Calculated properties

Within DFT (PBEsol), tetragonal Sc5Ag4Sn (space group P4/mmm) is found to have a volume per atom of 19.9 Å³ per atom.

Within DFT (PBEsol), a Si_N center (next to 1 Al, 4 Sc and 1 Y) in orthorhombic YSc2AlN4 (space group Cmmm) (1 in 16) is found to have a substitutional energy of 6.47 eV.

The (100) surface of MgCdS2 (space group Pna21) (3.5 Å film) was studied in DFT (LDA), where its conduction band minimum below the vacuum level equals 3.66 eV.

Within PET-OMat-S (machine-learned potential), rhombohedral Ba2AgCu (space group R3m) is found to have an E_f of -0.15 eV per atom.

Within HSE12, a (010)-oriented surface of monoclinic Ba3WO6 (space group C2/m) (6.1 Å film) is found to have a calculated band-gap energy of 3.94 eV.

A thin (10-10)-oriented layer of MgSc2SnO6 (about 9 Å thick (on the ordered crystal's own axes), with In for the outermost Sc) was studied in hybrid DFT (HSE06), where its calculated lowest direct bandgap equals 2.257 eV.

Within DFT (PBEsol), tetragonal TaMnPt2 (space group I4/mmm) (remark: without LO-TO splitting) is found to have a highest Γ-point phonon frequency of 225 1/cm.

A (010)-oriented surface of monoclinic Sr2ZnNBi (space group P2_1/m) (6.3 Å film) was studied in r2SCAN+D3(BJ)-ATM (remark: doubtful), where its conduction band minimum below the vacuum level equals 2.82 eV.

tetragonal KHg4BiAs2 (space group P4mm) was studied in hybrid DFT (HSE06), where its average DOS within approximately ±0.4 eV of the Fermi level equals 0.265 states/eV per atom.

Within hybrid DFT (HSE06), an As_Te center (next to 4 Cd) in trigonal Cd3HgSeTe3 (space group P3m1) (1 in 12) is found to have a calculated width of the largest electronic gap close to EF of 0.654 eV and a calculated gap between the highest occupied and lowest unoccupied levels of 0.000 eV.

A Ga_In center in cubic MgAgCuIn (space group F-43m) (1 in 8) was studied in DFT (r2SCAN), where its lattice parameter a equals 6.482 Å, its average bond length at the dopant site (8 nearest neighbors) equals 2.680 Å and its volumetric strain based on volume per atom equals -1.215 %.

Within DFT (PBEsol), a (11-20)-oriented surface of rhombohedral Ga2AlBAs4 (space group R3m) (3.9 Å film) is found to have an ionization potential (IP) of 5.45 eV.

Within DFT (PBEsol), a neutral As vacancy (4-fold site) in Sr2Pd4PAs3 (space group P-4m2) (40-atom cell) is found to have an average DOS within approximately ±0.4 eV of the Fermi level of 0.512 states/eV per atom.

Within DFT (PBEsol), a neutral V_Cl center in a sheet of PdCl2 (36-atom cell) is found to have a calculated gap between the highest occupied and lowest unoccupied levels of 0.322 eV.

Within hybrid DFT (HSE06), tetragonal Pb2CdSnTe4 (space group P4/mmm) is found to have a calculated band-gap energy of 0.00 eV.

Within HISS, a Mo_Zr center (15-fold site) in orthorhombic MgZr3N (space group Cmcm) (1 in 18) is found to have an average DOS within approximately ±0.4 eV of the Fermi level of 0.416 states/eV per atom.